According to r²SCAN+rVV10, Fe10CoPd (C2/m) has a density of states within about 0.4 eV of the Fermi energy of 0.523 states/eV per atom, a DOS spin polarization near E$_{F}$ of -50.15 %, a largest atomic spin magnetic moment of 3.010 μB and a mixing enthalpy with respect to Cmmm Fe$_{5}$Co and Cmmm Fe$_{5}$Pd of 3.785 meV/atom.
At the r²SCAN+SOC level, Gd substituting for Ti in rock-salt TiC (Fm-3m) (1 in 16) shows a density of states within about 0.4 eV of the Fermi energy of 0.152 states/eV per atom, a net magnetic moment of the simulation cell (spin only) of 6.835 μB, a largest atomic spin magnetic moment of 6.677 μB and a maximum on-site orbital magnetic moment (absolute value) of 0.025 μB.
At the PBEsol+SOC level, $\mathrm{Re_{Al}}$ in A15 V$_{3}$Al (25% Re) shows a density of states within about 0.4 eV of the Fermi energy of 1.180 states/eV per atom.
At the rev-vdW-DF2 level, L12 CrNi3 (Pm-3m) shows a density of states within about 0.4 eV of the Fermi energy of 1.211 states/eV per atom, a DOS spin polarization near E$_{F}$ of 65.22 % and a largest atomic spin magnetic moment of 2.031 μB.
At the LDA level, Ba$_{2}$CaIn$_{2}$Sb$_{4}$ (C2/m) (remark: doubtful) shows a density of states within about 0.4 eV of the Fermi energy of 0.255 states/eV per atom.
At the HSE03 level, SmRu3B2 (P6/mmm) shows a density of states within about 0.4 eV of the Fermi energy of 0.523 states/eV per atom, a DOS spin polarization near E$_{F}$ of 28.67 % and a largest atomic spin magnetic moment of 5.192 μB.
According to LDA, $\mathrm{Sn_{Bi}}$ (site 1 of 2) in Sc$_{4}$AsSbBi$_{2}$ (P2/m) (1 in 8) has a density of states within about 0.4 eV of the Fermi energy of 0.299 states/eV per atom.
According to HSE06, CaPt$_{3}$PdB (P6/mmm) has a density of states within about 0.4 eV of the Fermi energy of 0.321 states/eV per atom.